Computed values

At the r2SCAN+rVV10 level, a SiO$_{2}$(0001) α-quartz slab, initially clean with siloxane termination, following replacement of oxygen by chlorine (2.8 O nm⁻², 2 Cl for each) (1.44 nm² cell) (remark: a rebuilt layer, which a real surface needn't reach) shows a final-state mean Bader charge of surface silicon bonded to 1 added Cl of 3.29 e and a mean bond distance from surface Si carrying 1 added Cl to its back-bonded O neighbours, intact bonds, after modification of 1.632 Å. According to r2SCAN, missing O atom with N added, near the boundary of amorphous HfO$_{2}$ on amorphous In$_{2}$O$_{3}$ (5.4 Å into the amorphous HfO2 from interface 1) (remark: one site in one model; the passivant doesn't stay bonded at the defect; the defect moves or rebonds away from this site; a nearby site is lower; a lower state of another sort isn't counted; includes a wider rearrangement of the stack; an unsure charge correction; the same calculation in HSE06 missed its lab check) has a thermodynamic charge-state transition energy (+5/+4) measured from the valence band top of amorphous In$_{2}$O$_{3}$ of 0.71 eV. At the r2SCAN molecular dynamics level, a primary Si recoil in N$_{2}$OSi$_{2}$ (sinoite structure, axes c < b < a, bonded to 3 N and 1 O, 200-atom cell at 0 K, kicked along [-1 -0.34 0.94], 36° from pointing at a bonded neighbour, on a line that passes 0.9 Å from the N atom 3.8 Å ahead, one trajectory after a recoil of 32.6 eV) shows a ΔE$_{pot}$ at 37.44 fs (relative to the pristine crystal) of 22.19 eV, a ΔE$_{pot}$ at 56.47 fs (relative to the pristine crystal) of 23.22 eV, a ΔE$_{pot}$ at 81.71 fs (relative to the pristine crystal) of 24.84 eV, a ΔE$_{pot}$ at 124.68 fs (relative to the pristine crystal) of 23.37 eV, a ΔE$_{pot}$ at 185.62 fs (relative to the pristine crystal) of 22.07 eV and a ΔE$_{pot}$ at 276.77 fs (relative to the pristine crystal) of 20.79 eV. At the harmonic transition-state theory on optB88-vdW//rev-vdW-DF2 level, (CH3)2NNH2* → N(CH3)2* + NH2* on CO-precovered Ir(111) (7.8 CO/nm²) (simulation cell of 1.03 nm² in the surface plane) (remark: the same calculation in rev-vdW-DF2 missed its lab check on clean surfaces' barriers; the layer rearranges into a higher form than its reference, and a lower one may exist; any barrier to entering the layer is left out; may be too fast, as any rise to the separated fragments isn't counted) shows a log10 of the reactive sticking coefficient at 300 °C, neglecting site blocking by the layer of -1.2. According to HSE06 ΔSCF on r2SCAN+rVV10 geometries, a surface O atom (bonded to H and Zr, and to Hf of the adsorbate; 0.9 Å above the adsorbate-free surface's top heavy atom) beside intact adsorbed HfCp2Cl2 on (-111)-oriented monoclinic ZrO$_{2}$ after surface hydroxylation (4.5 × 10¹⁴ OH/cm² in bridging sites) (coverage 0.75 per nm²) (remark: its lab check passed, but had no case like this; partly dissociated, with a bond stretched by over 18%; at best metastable, as a reacted form is lower; a bond of the surface opens) has an O 1s BE (vs. E$_{vac}$ of the adsorbate-free surface, one-point calibration to experiment) of 536.29 eV and an O 1s BE shift from the substrate signal of 1.66 eV. At the r2SCAN level, Al-segregated Rh(111)/wz-AlN(000-1) coincidence interface, N-terminated (substituting on the most open Rh site, one solute atom per 0.75 nm², matched at 4:3 surface cells, rotated by 30°, AlN strained by -0.1% and -0.1%) (remark: not checked against measurements; an idealized interface, with no sites tried inside the AlN) shows an E$_{seg}$ relative to a substitutional site in bulk Rh (negative if bound) of -0.25 eV. According to HISS + one-dimensional multiphonon theory with HSE06 coupling, C replacing O (CO) in sapphire (Al$_{2}$O$_{3}$) (net spin 1 μB at charge +3 and 0 μB at charge +2) (remark: it has rearranged away from the named sites; the repulsion is overstated; such values missed their lab check badly, and real capture can be far faster) has a direct multiphonon hole capture cross-section at room temperature, charge state +2 of 1.3e-22 cm². At the PBEsol + Landauer transport level, Sn substituting for Al at the Σ5 (310)[001] symmetric tilt grain boundary in θ-CuAl2 (2.2 solute atoms per nm²) (remark: the same calculation in r2SCAN missed its lab check on pure metals' clean boundaries; may include another fault beside the boundary; may not be converged) shows a RA_doped − RA_clean of 0.057 fΩ m², a specific resistance (resistance × area) of 0.504 fΩ m², an average probability of electron reflection of 32.5 % and an areal Landauer conductance of 0.6453 ×10¹⁵ S/m².